[r2SCAN meta-GGA] (100)-oriented Ni2LuB2C surface (I4/mmm), 3.4 Å film: work function = 4.59 eV
[WC] (110)-oriented NbTaC2 surface (P4/mmm), 6.7 Å film: work function = 3.55 eV
[DFT (PBEsol)] (11-20)-oriented MgBC surface (P-6m2), 7.1 Å film: work function = 3.40 eV
[RPBE] (110)-oriented Heusler SnMnNi2 surface, 8.4 Å film: work function = 4.02 eV
[DFT (PBEsol)] (100)-oriented RhTe2 surface (Pnnm), 13.5 Å film: work function = 4.73 eV
[MS2] (110)-oriented CuAl2 surface (Pmmm), 6.5 Å film: work function = 4.32 eV
[DFT-LDA] (001)-oriented rutile VO2 surface (P42/mnm), 4.3 Å film: work function = 5.32 eV [expt.: VO2 (P21/c): work function = 4.81 eV]
[r2SCAN meta-GGA] (100)-oriented Y2O2Te surface (I4/mmm), 9.7 Å film: work function = 3.42 eV